DFT results

ScTi2Rh3 (P4/mmm) by r2SCAN → quadrupole coupling size (Ti) 0.794 MHz, highest NQR line (Ti) 0.170 MHz
MnPd14Al (P4/mmm) by r2SCAN → quadrupole coupling size (Al) 1.41 MHz, highest NQR line (Al) 0.424 MHz
HfTaMo6 (Amm2) by r2SCAN → quadrupole coupling size (Ta) 132 MHz, highest NQR line (Ta) 25.6 MHz
CaLaRh2N2 (P-4m2) by r2SCAN → quadrupole coupling size (N) 1.68 MHz, highest NQR line (N) 1.28 MHz
Sc3Cu4Ge2Si2 (Immm) by r2SCAN → quadrupole coupling size (Ge) 35.9 MHz, highest NQR line (Ge) 5.91 MHz, field gradient Vzz (Si) 2.48 ×10²¹ V/m², field gradient's asymmetry (Si) 0.37
Zr4InGeC2 (P-6m2) by r2SCAN → quadrupole coupling size (Ge) 107 MHz, highest NQR line (Ge) 17.8 MHz, field gradient Vzz (C) 0.13 ×10²¹ V/m², field gradient's asymmetry (C) 0.00
La2MgNi3P4 (P-4m2) by r2SCAN → quadrupole coupling size (Mg) 0.383 MHz, highest NQR line (Mg) 0.115 MHz
CaLaZn4 (Imm2) by r2SCAN → quadrupole coupling size (La) 37.4 MHz, highest NQR line (La) 7.68 MHz
Au2CuIn (I-4m2) by r2SCAN → quadrupole coupling size (In) 19.2 MHz, highest NQR line (In) 3.19 MHz
Cs3La2BiTe6 (C2/m) by r2SCAN+rVV10 → quadrupole coupling size (Bi) 82.5 MHz, highest NQR line (Bi) 13.7 MHz
MgAg3Zn2 (Cmmm) by r2SCAN → quadrupole coupling size (Zn) 2.08 MHz, highest NQR line (Zn) 0.600 MHz
La2Pd6BSb (R-3m) by r2SCAN → quadrupole coupling size (Pd) 159 MHz, highest NQR line (Pd) 46.9 MHz, field gradient Vzz (B) -0.07 ×10²¹ V/m², field gradient's asymmetry (B) 0.00, quadrupole coupling size (B) 0.066 MHz, highest NQR line (B) 0.033 MHz
K2CuBr2Cl2 (Fmmm) by r2SCAN+U+rVV10 → quadrupole coupling size (Cu) 33.1 MHz, highest NQR line (Cu) 16.6 MHz, field gradient Vzz (Br) 28.1 ×10²¹ V/m², field gradient's asymmetry (Br) 0.18, quadrupole coupling size (Br) 210 MHz, highest NQR line (Br) 105 MHz
La(SO4)Br (C2/m) by r2SCAN → quadrupole coupling size (S) 3.23 MHz, highest NQR line (S) 1.83 MHz, field gradient Vzz (Br) 8.73 ×10²¹ V/m², field gradient's asymmetry (Br) 0.10, quadrupole coupling size (Br) 65.1 MHz, highest NQR line (Br) 32.6 MHz
C12H12BrIO2 (P-1) by r2SCAN+rVV10 → quadrupole coupling size (Br) 553 MHz, highest NQR line (Br) 277 MHz
LiCe2O2S2 (C2/m) by r2SCAN → quadrupole coupling size (O) 0.331 MHz, highest NQR line (O) 0.099 MHz, field gradient Vzz (S) -1.05 ×10²¹ V/m², field gradient's asymmetry (S) 0.04, quadrupole coupling size (S) 1.77 MHz, highest NQR line (S) 0.884 MHz
La5Cu2Ge (I4/mcm) by r2SCAN → quadrupole coupling size (Ge) 26.7 MHz, highest NQR line (Ge) 4.45 MHz
NaHg2GaF8 (P2/m) by r2SCAN → quadrupole coupling size (Ga) 14.9 MHz, highest NQR line (Ga) 7.96 MHz
Fe6Co2N (I4/mmm) by r2SCAN → quadrupole coupling size (N) 1.24 MHz, highest NQR line (N) 0.932 MHz
LaRuP (P2_13) by r2SCAN → quadrupole coupling size (Ru) 120 MHz, highest NQR line (Ru) 35.9 MHz, field gradient Vzz (P) 2.78 ×10²¹ V/m², field gradient's asymmetry (P) 0.00
TaCoRu (P63/mmc) by r2SCAN → quadrupole coupling size (Co) 78.5 MHz, highest NQR line (Co) 16.8 MHz, field gradient Vzz (Ru) -0.07 ×10²¹ V/m², field gradient's asymmetry (Ru) 0.00, quadrupole coupling size (Ru) 0.750 MHz, highest NQR line (Ru) 0.225 MHz
HfTiMoAu (P4mm) by r2SCAN → quadrupole coupling size (Ti) 9.81 MHz, highest NQR line (Ti) 2.10 MHz, field gradient Vzz (Mo) 10.5 ×10²¹ V/m², field gradient's asymmetry (Mo) 0.00, quadrupole coupling size (Mo) 5.59 MHz, highest NQR line (Mo) 1.68 MHz
Ti5GaSb2 (I4/mcm) by r2SCAN → quadrupole coupling size (Sb) 168 MHz, highest NQR line (Sb) 46.5 MHz
CsZnScSe3 (Cmcm) by r2SCAN+rVV10 → quadrupole coupling size (Zn) 8.48 MHz, highest NQR line (Zn) 2.52 MHz, field gradient Vzz (Sc) 1.93 ×10²¹ V/m², field gradient's asymmetry (Sc) 0.05, quadrupole coupling size (Sc) 10.3 MHz, highest NQR line (Sc) 2.20 MHz
Sr3PdSn3Ge2 (P-62m) by r2SCAN → quadrupole coupling size (Pd) 14.1 MHz, highest NQR line (Pd) 4.22 MHz, field gradient Vzz (Sn) -13.8 ×10²¹ V/m², field gradient's asymmetry (Sn) 0.27, field gradient Vzz (Ge) -19.5 ×10²¹ V/m², field gradient's asymmetry (Ge) 0.00
Tl2ZrI4Cl2 (C2/m) by r2SCAN+rVV10 → quadrupole coupling size (Cl) 5.95 MHz, highest NQR line (Cl) 3.04 MHz
HfZr2Sn4Sb2 (C2) by r2SCAN → quadrupole coupling size (Zr) 8.93 MHz, highest NQR line (Zr) 2.65 MHz, field gradient Vzz (Sb) 14.6 ×10²¹ V/m², field gradient's asymmetry (Sb) 0.99, quadrupole coupling size (Sb) 192 MHz, highest NQR line (Sb) 50.8 MHz
delafossite CuScO2 (R-3m) by r2SCAN → quadrupole coupling size (Sc) 20.2 MHz, highest NQR line (Sc) 4.33 MHz, field gradient Vzz (O) 4.17 ×10²¹ V/m², field gradient's asymmetry (O) 0.00, quadrupole coupling size (O) 2.58 MHz, highest NQR line (O) 0.775 MHz
Nb3SI3Br3Cl (P3m1) by r2SCAN+rVV10 → quadrupole coupling size (S) 4.66 MHz, highest NQR line (S) 2.33 MHz, field gradient Vzz (I) -27.3 ×10²¹ V/m², field gradient's asymmetry (I) 0.84, quadrupole coupling size (I) 454 MHz, highest NQR line (I) 123 MHz
VNi2Ir8 (C2/m) by r2SCAN → quadrupole coupling size (Ni) 5.62 MHz, highest NQR line (Ni) 3.14 MHz
CaPd3B (P2_1/m) by r2SCAN → quadrupole coupling size (B) 0.358 MHz, highest NQR line (B) 0.200 MHz
C2H6CdCl2N10 (P2_1/c) by r2SCAN+rVV10 → quadrupole coupling size (Cl) 10.9 MHz, highest NQR line (Cl) 5.46 MHz